r2SCAN meta-GGA gives U2Ir3Si5 in Ibam a net magnetic moment μ of 0.00 μB per atom. r2SCAN meta-GGA predicts that monoclinic copper oxide CuO in C2/c has a net magnetic moment μ of 0.00 μB per atom. r²SCAN+rVV10 predicts that orthorhombic lanthanum gold oxide LaAuO in Pnma has a net magnetic moment μ of 0.00 μB per atom. DFT (PBE) predicts that cubic Li-Sn compound Li7Sn in Fm-3m has a net magnetic moment μ of 0.00 μB per atom.